Simulation summary

formula & space group & theory & remark & mixing energy relative to Ba$_{3}$ScTi$_{2}$O$_{9}$ and Ca$_{3}$ScTi$_{2}$O$_{9}$ in the P$\bar{3}$m1 structure [meV per atom] \\
\hline
Ti$_{2}$ScCaBa$_{2}$O$_{9}$ & P$\bar{3}$m1, #164 & DFT-PBEsol & doubtful: the cell and its end members may not have kept one structure & 5.137 \\